| Compound | Space group | System | Theory | Remark | Formation enthalpy [eV atom⁻¹] |
|---|---|---|---|---|---|
| MoReS2Te2 | Cm | sheet, 1 layer | optB86b-vdW | doubtful: it includes the strain energy of another functional's geometry | -0.25 |
| Pb1 Sn1 | R3̄m, rhombohedral | - | MACE-MPA-0 (machine-learned potential) | - | 0.03 |
| Au4 Pb2 Zr3 | P6̄2m, hexagonal | - | PBEsol | - | -0.30 |
| Se4 Sn1 Zr1 | C2/m, monoclinic | freestanding sheet, 1L nanosheet | PBE+D3(BJ) | - | -0.69 |
| TaVMoO8 | - | sheet | PW91 | doubtful: it includes the strain energy of another functional's geometry | -2.26 |
| Bi1 S2 Sc3 Se2 Te2 | - | freestanding sheet | PBE+SOC | doubtful: it includes the strain energy of another functional's geometry | -1.20 |
| Pt2 Se6 Sn1 | C2/m, monoclinic | freestanding sheet, 1L nanosheet | PET-OMAD-S (machine-learned potential) | doubtful: it includes the strain energy of another functional's geometry | -0.38 |
| Cd2Mg2S3Te | Pm | - | PBEsol | - | -0.88 |
| Cr1 Mo1 N2 | P3m1, trigonal | - | vdW-DF | doubtful | -0.63 |
| Ni3 Sb2 Sn2 | C2/m, monoclinic | - | r2SCAN | doubtful: it includes the strain energy of another functional's geometry | -0.14 |
| Al1 As1 Ga2 P2 | P3m1, trigonal | - | r2SCAN | doubtful: it includes the strain energy of another functional's geometry | -0.56 |
| TiAl2 | Cmmm | - | r2SCAN | doubtful: it includes the strain energy of another functional's geometry | -0.47 |